| crystal | symmetry | method | softest optical mode frequency at q = 0 (negative if unstable) [cm^-1] |
|---|---|---|---|
| ScGe<sub>2</sub> | Cmcm | hybrid DFT (HSE06) | 86.74 |
| YZr<sub>2</sub>Ni<sub>2</sub> | I4/mmm | hybrid DFT (HSE06) | 111.6 |